DFT results

compound  symmetry  system  method  remark  result
ZrNiPt7  Fmm2  -  N12  doubtful: it includes the strain energy of another functional's geometry  energy of mixing from ZrPt8 and ZrNi8 in the I4/mmm structure -22.58 meV/atom
Ag2IrY3  P-3m1, No. 164  (10-10) surface plane, slab thickness = 17.1 Å  vdW-DF-C09  -  density of states within about 0.2 eV of the Fermi level 0.731 states/eV per atom
FeNiZn2  P4/mmm, No. 123  -  r2SCAN meta-GGA  -  volume 12.1 Å³/atom
Co3Cu2Ru  Amm2, No. 38  -  GAM  -  density of states within about 0.4 eV of the Fermi level 0.976 states/eV per atom; spin polarisation near the Fermi level -38.78 %; largest spin moment on one atom 1.819 μB